DFT results

ordered In0.3Ga0.5Al0.2Sb (Pm, no. 6) by HSE (remark: doubtful: it includes the strain energy of another functional's geometry) -> energy of mixing ΔE_mix (reference states: Ga4AlSb5 and In4AlSb5, both in space group Cm) 7.724 meV atom⁻¹
ordered In0.5Ga0.3Al0.2Sb (Pm, no. 6) by r2SCAN+D3(BJ) (remark: doubtful: it includes the strain energy of another functional's geometry) -> energy of mixing ΔE_mix (reference states: Ga4AlSb5 and In4AlSb5, both in space group Cm) 9.705 meV atom⁻¹